crystal; symmetry; system; functional; remark; result
Cs2S3; Cmc21, orthorhombic; strained +1.8% in shear between [010] and [001]; PW91; -; "directional harmonic mean hole mass ⟨1/mh*⟩⁻¹ 3.394 m₀; strain energy Es 0.238 meV atom⁻¹; shear stress component 0.121 GPa"
MgCdGeSiO6; R3; +3% biaxial strain in the (0001) plane; PBEsol; -; "directional harmonic mean hole mass ⟨1/mh*⟩⁻¹ 2.097 m₀; strain energy Es 23.87 meV atom⁻¹; mean in-plane normal stress in the tension-positive convention 12.46 GPa"
Pb3ZrSn2O9; P-3m1, trigonal; -; PBE; doubtful; directional harmonic mean hole mass ⟨1/mh*⟩⁻¹ 1.614 m₀
ordered Ga0.5Sc0.5N; Cm, monoclinic; -; r2SCAN; -; directional harmonic mean hole mass ⟨1/mh*⟩⁻¹ 1.711 m₀
ordered Rb0.5K0.5H2N; Pm, monoclinic; -; AM05; doubtful; directional harmonic mean hole mass ⟨1/mh*⟩⁻¹ 1.478 m₀
cubic perovskite BaZrO3; -; -; r2SCAN; doubtful; directional harmonic mean hole mass ⟨1/mh*⟩⁻¹ 1.270 m₀
defect chalcopyrite HgGa2Se4; I-4, tetragonal; (001) in-plane biaxial strain of -2%; r2SCAN; -; "directional harmonic mean hole mass ⟨1/mh*⟩⁻¹ 0.285 m₀; strain energy Es 3.139 meV atom⁻¹; mean in-plane normal stress in the tension-positive convention -0.938 GPa"
ordered Mg0.6Zn0.4O; I4/mmm, tetragonal; P = 20 GPa; PBE; -; directional harmonic mean hole mass ⟨1/mh*⟩⁻¹ 0.822 m₀
ordered Cd0.75Zn0.25Se; P3m1, trigonal; +3% uniaxial deformation along [11-20]; PBEsol; -; "directional harmonic mean hole mass ⟨1/mh*⟩⁻¹ 0.168 m₀; strain energy Es 3.217 meV atom⁻¹; stress along the uniaxial loading direction (positive for tension) 1.328 GPa"
Sn2S3Se; -; sheet; PBEsol; -; directional harmonic mean hole mass ⟨1/mh*⟩⁻¹ 0.443 m₀
Mg5ZnO6; P31m, trigonal; -; PBE; -; directional harmonic mean hole mass ⟨1/mh*⟩⁻¹ 1.113 m₀
YInN2; P-4m2; -; PBEsol; -; directional harmonic mean hole mass ⟨1/mh*⟩⁻¹ 0.992 m₀
PbAl2SnO6; I-42m, tetragonal; -; LAK; doubtful; directional harmonic mean hole mass ⟨1/mh*⟩⁻¹ 0.842 m₀
InS; -; nanosheet; PBE; -; directional harmonic mean hole mass ⟨1/mh*⟩⁻¹ 3.668 m₀
SrGeCrNbO6; F-43m, cubic; -; PBE; doubtful; directional harmonic mean hole mass ⟨1/mh*⟩⁻¹ 2.224 m₀
ordered SbTeCl0.5I0.5; P3m1, trigonal; -; PBE+D3(BJ); -; "directional harmonic mean hole mass ⟨1/mh*⟩⁻¹ 0.594 m₀; Voigt–Reuss–Hill shear modulus 13.83 GPa; aggregate Young's modulus Y (VRH) 34.83 GPa; second-order elastic constant C11 51.84 GPa; second-order elastic constant C12 18.42 GPa"
Ga3TeSe2; Cm; -2.4% biaxial strain in the (001) plane; PBE+D3(BJ); -; "directional harmonic mean hole mass ⟨1/mh*⟩⁻¹ 0.156 m₀; strain energy Es 7.316 meV atom⁻¹; mean in-plane normal stress in the tension-positive convention -1.838 GPa"
HfTi3O8; Cm; +1.2% biaxial strain in the (001) plane; GFN1-xTB (tight binding); doubtful; "directional harmonic mean hole mass ⟨1/mh*⟩⁻¹ 3.349 m₀; strain energy Es 2.478 meV atom⁻¹; mean in-plane normal stress in the tension-positive convention 2.889 GPa"
Mg2GeTiO6; Cc, monoclinic; -; PBE; -; directional harmonic mean hole mass ⟨1/mh*⟩⁻¹ 3.886 m₀
CsLaNb2O7; P4/mmm, tetragonal; -; PBE; doubtful; directional harmonic mean hole mass ⟨1/mh*⟩⁻¹ 1.556 m₀
Sc2In3GaN6; Cm, monoclinic; -; LDA; doubtful; directional harmonic mean hole mass ⟨1/mh*⟩⁻¹ 0.658 m₀
BaPbZr2O6; Pmm2, orthorhombic; -; LDA; doubtful; directional harmonic mean hole mass ⟨1/mh*⟩⁻¹ 1.721 m₀
elpasolite Cs2NaLaCl6; Fm-3m, cubic; -; PBEsol; doubtful; directional harmonic mean hole mass ⟨1/mh*⟩⁻¹ 2.069 m₀
Pb2SnHfO6; P4/mmm; -; PBE; -; directional harmonic mean hole mass ⟨1/mh*⟩⁻¹ 1.742 m₀